Computed values

GGA-PBEsol gives ordered Hf0.25Zr0.75O2 in C2/m, #12 (-3% [010] uniaxial strain) a volume of 12.5 A^3/atom.

rev-vdW-DF2 gives Ge2SbGaTe5 in P3m1, #156 (-3% (0001) biaxial strain) a volume of 27.5 A^3/atom.

r2SCAN meta-GGA predicts that Ga5AlN6 in R3, #146 (-0.8% (0001) biaxial strain) has a volume of 11.1 A^3/atom.

PET-OMat-S (machine-learned potential) gives Bi2RuFeO6 in R3, #146 a volume of 13.2 A^3/atom.